formula & method & remark & thermochemical threshold energy at 0 K [eV] \\
\hline
ScCl₃⁻ + PH₃⁺ ion-pair channel of gas-phase ScCl₃(PH₃) under electron impact & B2GP-PLYP-D3(BJ)//ωB97X-D3(BJ) & not checked against measurements & 8.93 \\